Simulation summary

Q: What does PET-OMat-S (machine-learned potential) give for an ultrathin sheet of ordered Sn0.75Ge0.25Te0.25S0.75Se (remark: doubtful: the cell and its end members may not have kept one structure)?
A: The enthalpy of mixing from the two-dimensional end members Sn3GeS4Se4 and Sn3GeTe4Se4 of the same structure type is -4.509 meV atom⁻¹.